## alpha-As2Se3, Mg_As, Wyck. 4e, frac. coords [0.37, 0.2, 0.76]
r2SCAN+rVV10 with HSE06 band edges results
remark: further charges may be stable
(+1/−1) charge transition level above the VBM: 0.52 eV
(+1/−1) charge transition level below the CBM: 1.48 eV

## K2Cd(SeO3)2 [R-3m], K on Cd's site
r2SCAN with HSE06 band edges results
remark: further charges may be stable
(0/−1) charge transition level above the VBM: 1.37 eV
(0/−1) charge transition level below the CBM: 4.10 eV

## BaZn3Sn4O12 [Im-3], Al on Zn's site
r2SCAN with HSE06 band edges results
(+1/0) charge transition level above the VBM: 2.95 eV
(+1/0) charge transition level below the CBM: 0.01 eV

## AcSF [P4/nmm], V_F
r2SCAN with HSE06 band edges results
(+1/0) charge transition level above the VBM: 2.71 eV
(+1/0) charge transition level below the CBM: 0.21 eV

## Ti3O3N2 [Cm], N vacancy, site 2a at 0.82 0 0.06
DD-RSH-CAM results
(+3/+2) charge transition level above the VBM: 2.98 eV
(+3/+2) charge transition level below the CBM: 0.50 eV

## Cu2CdGeSe2S2 [C2], F_Se
r2SCAN with HSE06 band edges results
(+1/−1) charge transition level above the VBM: 0.92 eV
(+1/−1) charge transition level below the CBM: 0.28 eV

## Ba6SrZr(BO3)6 [R-3], Al_Zr
DD-RSH-CAM results
remark: further charges may be stable
(0/−1) charge transition level above the VBM: 2.22 eV
(0/−1) charge transition level below the CBM: 5.74 eV

## o-HfO2 [Pca21], La_Hf-Ta_Hf associate
PBE0 results
remark: some electrons of La_Hf–Ta_Hf(-5) may be the host's own; La_Hf–Ta_Hf(-5) may not be converged; some electrons of La_Hf–Ta_Hf(-6) may be the host's own; La_Hf–Ta_Hf(-6) may not be converged
(−5/−6) charge transition level above the VBM: 6.20 eV

## Te2SeO7 [Pmn21], O_i
r2SCAN+rVV10 with HSE06 band edges results
remark: further charges may be stable
(0/−2) charge transition level above the VBM: 1.63 eV
(0/−2) charge transition level below the CBM: 2.92 eV

## AgVO3·H2O [Pnma], interstitial H
HSE06 results
(+1/0) charge transition level above the VBM: 1.75 eV
(+1/0) charge transition level below the CBM: 1.59 eV

## CdBe2Se3 [Fdd2], Al_Be, site 8a: 0 0 0.5
HSE06 results
remark: further charges may be stable
(+1/−1) charge transition level above the VBM: 2.96 eV
(+1/−1) charge transition level below the CBM: 0.38 eV

## ZnO, In_Zn-H_i associate
HSE06 results
(+2/0) charge transition level above the VBM: 2.46 eV
(+2/0) charge transition level below the CBM: 0.07 eV